r2SCAN+rVV10 run on ScInN2 (C2/m) (remark: doubtful: it includes the strain energy of another functional's geometry) finished: energy of formation = -1.11 eV/atom
DFT (PBEsol) run on SnSi5 (Imm2) finished: energy of formation = 0.07 eV/atom
optB86b-vdW run on W2MoReS8 (Pmm2) (remark: doubtful: it includes the strain energy of another functional's geometry) finished: energy of formation = -0.86 eV/atom
DFT (PBEsol) run on Pt2VSi (P2_1/m) finished: energy of formation = -0.49 eV/atom
revPBE run on In2GaN3 (Imm2) (remark: doubtful: it includes the strain energy of another functional's geometry) finished: energy of formation = 0.09 eV/atom
DFT-LDA run on Sb2IrCoO6 (P4mm) (remark: doubtful: it includes the strain energy of another functional's geometry) finished: energy of formation = -1.12 eV/atom
WC run on In4P3As (Pm) finished: energy of formation = -0.19 eV/atom
r2SCAN meta-GGA run on Au2Ni3Sn2 (Cm) (remark: doubtful: it includes the strain energy of another functional's geometry) finished: energy of formation = -0.05 eV/atom
PBE+D3(BJ) run on Al2TeSe (R3m) finished: energy of formation = -0.44 eV/atom
PET-MAD-S 1.6 (machine-learned potential) run on In4NPAs2 (P-42m) finished: energy of formation = -0.20 eV/atom
r2SCAN meta-GGA run on IrNi3Si4 (Pmc21) finished: energy of formation = -0.54 eV/atom
DFT (PBEsol) run on MgZnH2F2 (Cmmm) finished: energy of formation = -1.47 eV/atom
MACE-MPA-0 (machine-learned potential) run on ZrHfSiO6 (P2221), P2221 order with 100% unlike pairs finished: energy of formation = -3.17 eV/atom
PET-OMAD-S (machine-learned potential) run on ScNbGe4 (F222) finished: energy of formation = -0.48 eV/atom
PET-OMat-S (machine-learned potential) run on MnRuPtGa (F-43m) finished: energy of formation = -0.37 eV/atom
r2SCAN+SOC run on Cd3GaN (Pm-3m) finished: energy of formation = 0.49 eV/atom
MS2 run on TiWAl2 (Cmmm) finished: energy of formation = -0.19 eV/atom
DFT (PBEsol) run on Zr2TiTaSi8 (P2) finished: energy of formation = -0.63 eV/atom
TPSS run on Li3VO4 (Pmn21) (remark: doubtful: it includes the strain energy of another functional's geometry) finished: energy of formation = -2.35 eV/atom
DFT (PBE) run on KAg2TaS4 (I-42m) finished: energy of formation = -0.72 eV/atom
DFT-LDA run on CdMnZnSe3 (Imm2) (remark: not the ground state) finished: energy of formation = -0.35 eV/atom
SCAN run on GaAl5As6 (Pmm2) (remark: doubtful: it includes the strain energy of another functional's geometry) finished: energy of formation = -0.57 eV/atom
DFT (PBE) run on HfWSi2O8 (C2/m) (remark: doubtful: it includes the strain energy of another functional's geometry) finished: energy of formation = -2.58 eV/atom
PET-OMAD-S+D3(BJ) (machine-learned potential) run on MgZn2S2Se (P3m1) finished: energy of formation = -0.98 eV/atom
rev-vdW-DF2 run on AlB7N8 (Fmm2) (remark: doubtful: it includes the strain energy of another functional's geometry) finished: energy of formation = -1.15 eV/atom
DFT-LDA run on Ti3VSi8 (Amm2) finished: energy of formation = -0.60 eV/atom
DFT (PBE) run on KBiZr2O6 (Pmm2) (remark: doubtful) finished: energy of formation = -2.62 eV/atom
DFT (PBE) run on TaNbMo2 (P2/m) (remark: doubtful: it includes the strain energy of another functional's geometry) finished: energy of formation = -0.08 eV/atom
DFT (PBEsol) run on SeMoO6 (P6/mmm) finished: energy of formation = -1.06 eV/atom
PET-OMat-S (machine-learned potential) run on In6GaP5As2 (I4mm) finished: energy of formation = 0.00 eV/atom
DFT-LDA run on MnP-type NiGe finished: energy of formation = -0.31 eV/atom
WC run on Al4P3As (Amm2) finished: energy of formation = -0.56 eV/atom